DFT results

With r2SCAN, we obtain for GeSi15 [R3] (remark: doubtful) a density of states within about 0.4 eV of the Fermi energy of 0.109 states/eV per atom. Calculations on neutral interstitial Pb in Pb4Se3Te [Cmmm] (pure-element reservoirs, 32-atom supercell) with revTPSS (remark: doubtful: it includes the strain energy of another functional's geometry) yield a formation energy E_f of 2.24 eV.